First-principles data

SiCl2F2 adsorbed on Si-terminated ZrSi2(021) (axes c < a < b) by rev-vdW-DF2 → F–Si bond length in the adsorbate 1.58 Å, Si–Cl bond length in the adsorbate 2.02 Å
[TeO2(C2H4NO2)2(OH)]⁻ dissolved in water, octahedral, singlet, ligand bound by 2 amine N and 1 carboxyl O; ligand, in any protonation state: glycinate by ωB97M-V/SMD//B3LYP-D4 with 12 explicit outer waters → total IAO charge on the outer water molecules -0.35 e
F on O's site in amorphous Ga-Zn oxide (Ga:Zn = 5:1), at an O site originally bonded to Ga at 1.84 Å, Ga at 1.88 Å, Ga at 1.90 Å by HISS (remark: a learned potential made the glass; not checked against measurements; one site in one model; includes a lasting rearrangement of the glass) → (+/-) charge transition level below the CBM 0.34 eV
O vacancy with added H near the amorphous HfO2/amorphous SiO2 interface (model 2), 1.0 Å into the amorphous HfO2 from interface 1 by HSE (remark: one site in one model) → total spin magnetisation in charge state +1 0.00 μ_B, nearest-neighbour distance of the H atom (H–Hf), q = +1 2.125 Å, atomic charge of H in the intrinsic atomic orbital basis, charge state +1 -0.34 e
zinc telluride, Bi on the Zn site, in its lowest form at each charge by HSE (remark: not checked against measurements) → (0/-) charge transition level above the VBM 1.78 eV, pressure coefficient of ε(0/-1) − EV 14 meV/GPa, pressure dependence of the (0/-1) level depth below EC, d(EC − ET)/dP 95 meV/GPa
initially bare Au(111), after adsorbing 4.6 O per nm², removal of one surface atom as AuO(g), 0.87 nm² cell by r²SCAN+rVV10 (remark: not checked against measurements; a rebuilt layer, which a real surface needn't reach; an upper bound) → energy cost of removal at the easiest site found, with any ligands abstracted from the surface 4.32 eV
polar Pca2_1 Hf0.5Zr0.5O2(001) slab between the Ti faces of two TiN(111) electrodes shorted together, 8 cation planes thick, ordered alloy, rock-salt TiN strained to fit the film, abrupt single-domain model, polarization counted from cubic fluorite, with Mo in place of the metal of the electrode's first plane at its top interface, polarized toward the top interface, planes counted from the interface that the polarization points away from by r²SCAN+rVV10 (remark: not checked against measurements) → average cation Bader charge in cation layer 1 2.24 e, average cation Bader charge in cation layer 2 2.66 e, average cation Bader charge in cation layer 3 2.67 e, average cation Bader charge in cation layer 4 2.67 e, average cation Bader charge in cation layer 5 2.67 e, average cation Bader charge in cation layer 6 2.67 e
GaEt3 adsorbed on fluorinated bixbyite Y2O3(111), with 3.1 bridging F per nm², coverage 0.52 per nm², intact by r²SCAN+rVV10 → deformation energy of the substrate 0.23 eV, molecular deformation energy on adsorption 0.60 eV, interaction energy of adsorbate and substrate frozen in their adsorbed geometries -2.81 eV, change in nonlocal dispersion energy on adsorption -0.60 eV
4H-silicon carbide (space group P63mc), Ru interstitial defect, net spin 0 μB at charge 0 and 1 μB at charge -1 by DD-r²SCAN (remark: one charge is never the lowest (negative U); such values missed their lab check) → E(q = 0, Req of q = -1) − E(q = 0, Req of q = 0) 0.54 eV, dimensionless Huang–Rhys coupling constant S for the defect relaxing in charge state 0 from its charge -1 geometry 17, 1D effective phonon energy ħΩ, charge 0, 0/-1 CCD 28 meV, E(q = -1, Req of q = 0) − E(q = -1, Req of q = -1) 0.81 eV, dimensionless Huang–Rhys coupling constant S for the defect relaxing in charge state -1 from its charge 0 geometry 21, 1D effective phonon energy ħΩ, charge -1, 0/-1 CCD 36 meV
hydroxylated m-ZrO2(-111) slab with 4.5 bridge-bonded OH per nm² of surface, N atom (bonded to 2 N, and to Zr of the surface) of intact adsorbed benzotriazole, coverage 0.75 per nm² by PBEsol ΔSCF on r²SCAN+rVV10 geometries (remark: not checked against measurements; at best metastable, as a reacted form is lower; a bond of the surface opens) → core-level N 1s binding-energy shift (relative to N bonded to 2 N in gaseous benzotriazole) -0.56 eV
gas-phase silylation Rh(EtCp)(cod) + SiH4 → Rh(SiH3)(cod) + EtCpH, EtCpH: 1-ethylcyclopentadiene, cod: 1,5-cyclooctadiene by r²SCAN-D4//ωB97X-D3(BJ) (remark: not checked against measurements; part of the path wasn't followed, so the barrier may be higher; a lower saddle may exist) → enthalpy change at 298 K from the separated reactants to the singlet activated complex of step 1 of 2 108.5 kJ mol⁻¹
CH2CHCH adsorbed on Ni-terminated δ-Ni2Si(100) (axes b < a < c) precovered with 15.3 Si per nm², 1.05 nm² cell by rev-vdW-DF2 (remark: the surface itself rearranges) → shortest C–Si bond length between adsorbate and surface 1.91 Å, longest carbon-hydrogen bond length in the adsorbate 1.11 Å, maximum C-C bond length within the adsorbate 1.56 Å
amorphous GaZnO_x (Ga/Zn = 1/2), O atom (bonded to 4 Zn; 3.66 Å from the defect) at an O vacancy holding two H (charge +2; as one H on metal and a hydroxyl; the missing O was bonded to 1 Ga and 3 Zn; nearest metals Zn at 1.7 Å, Zn at 2.0 Å, Zn at 2.9 Å, Ga at 3.0 Å and Zn at 3.1 Å) by r²SCAN (remark: not checked against measurements; a learned potential made the glass; includes a lasting rearrangement of the glass; without the cell's charged background, about 0.2 eV higher per unit of positive charge; with the core hole its sign may differ) → initial-state O 1s core-level shift (CLS) from the mean O binding energy in the defect-free film -0.30 eV, initial-state oxygen 1s core-electron binding energy minus that of the same atom without the defect 0.04 eV
second transition state in the aqueous cleavage of the Ge-O bond of Ge(OH)3-OSiH3 (a cluster model of SiGe's oxide) by F⁻, 2 further explicit waters, etchant at 1 mol/L, associative path; at this point: Ge-O breaks by B3LYP-D4/C-PCM → length of the Ge–O bond to the leaving group 2.733 Å, modulus of the imaginary frequency ωi 94 1/cm
amorphous In-Ga-Zn oxide (In:Ga:Zn = 3:1:2), O atom (bonded to 2 In and 2 Zn; 3.05 Å from the defect) at an O vacancy holding one H (charge +1; as H on metal; the missing O was bonded to 1 In and 2 Zn; nearest metals Zn at 1.9 Å, Zn at 2.0 Å, In at 2.1 Å, In at 3.3 Å and Ga at 3.4 Å) by r²SCAN (remark: such values missed their lab check; a learned potential made the glass) → ¹⁷O quadrupole coupling C_Q (eQV_zz/h) 2.87 MHz, ηQ 0.76
amorphous InGaO_x (In/Ga = 1/2), In atom (bonded to 6 O at 2.14 to 2.36 Å), defect-free, quenched sample 4 by LAK on r²SCAN geometries (remark: such values missed their lab check, which had only other elements; a learned potential made the glass; the sign means little, as η is near 1) → C_Q(¹¹⁵In) 96 MHz